First-principles data

γ′-Cu3Al by rev-vdW-DF2 → energy of a Fm-3m structure above this one 0.024 eV/atom
ε-ZrH2 in I4/mmm by rev-vdW-DF2 → energy of a Fm-3m structure above this one 0.009 eV/atom